{"compound": "BaCuSO", "space_group": "Pmmm, No. 47", "method": "MACE-MPA-0 (machine-learned potential)", "volume per atom [Å^3/atom]": 21}